First-principles data

Within PBE0-D3(BJ)/SMD//B3LYP-D4 with no outer waters, the aqueous conversion of [Cr(C6H5O2)(H2O)4]²⁺ (octahedral, quartet, ligand bound by 1 phenolic O and 1 phenolic OH, protonated at coordinated phenolic O) to [Cr(C6H5O2)(H2O)5]²⁺ (octahedral, quartet, ligand bound by 1 phenolic O, protonated at phenolic O) (balanced by liquid water; ligand, in any protonation state: catecholate) (remark: not checked against measurements) is found to have a standard-state Gibbs free energy change (25 °C) of -3.6 kJ/mol.
Within LAK on r²SCAN geometries, an O atom (bonded to 1 In, 1 Ga and 2 Zn; 2.82 Å from the defect) at an O vacancy with one H 2.0 Å away (charge -1; as H on metal; the missing O was bonded to 1 In, 1 Ga and 1 Zn; the metals nearest to the vacant site are Zn at 1.6 Å, Ga at 1.7 Å, In at 2.3 Å, Zn at 3.4 Å and In at 3.4 Å) in amorphous In-Ga-Zn-O (In:Ga:Zn = 5:1:6) (remark: such values missed their lab check; a learned potential made the glass; it may ionize in a larger cell; metals trap two of the electrons, and in HSE06 such forms are almost never as stable as charge +1) is found to have a ¹⁷O QCC (C_Q) of 2.18 MHz.
The band of the Si-O stretch of O bonded to Si and Zn (one mode per cell) at the reacting site after the step O-SiMe3* + ZnEt2 → O-ZnEt* + SiMe3Et (earlier: SiMe3(NMe2) binds at O-H and loses NMe2 as HNMe2) on α-cristobalite SiO2(101) with 4.9 single silanols per nm² (1.6 nm² cell) was studied in rev-vdW-DF2 (remark: such values missed their lab check in r2SCAN+rVV10; the product may have lower forms), where its harmonic normal-mode frequency equals 1052 cm^-1.
A C atom (in C2H6Al; bonded to 3 H and Al; C-Al 1.97 Å) of the adsorbed product of the step AlMe3 → AlMe2* + Me* on bare GaAs(110) (coverage 0.74 per nm²) was studied in HSE06 ΔSCF on r²SCAN+rVV10 geometries (remark: its lab check passed, but had no case like this; the product may have lower forms), where its C 1s binding energy (referenced to the vacuum level of the adsorbate-free surface, calibrated to one measured line) equals 288.37 eV.